Simulation summary

1. rutile SnO2 (P42/mnm), Pd on Sn's site, charge -1, spin 1/2, about C2h symmetry, nucleus: Sn with 6 O at 1.99 to 2.08 Å, 3.72 Å from the atom with the most spin, mean of 2 alike: hybrid DFT (HSE06) (remark: rough, as it's sensitive to the k-mesh; the isotropic part lacks core polarization) isotropic ¹¹⁹Sn hyperfine coupling a -55.8 MHz, axial ¹¹⁹Sn hyperfine coupling b (A∥ = a + 2b) -5.39 MHz